ZrNbF6 (space group Fm-3m); r2SCAN; density 3.32 g/cm³; energy above competing phases 211 meV/atom; cohesive energy 5.55 eV/atom
MnZrO3 (space group No. 161); r2SCAN+U; bulk modulus 176 GPa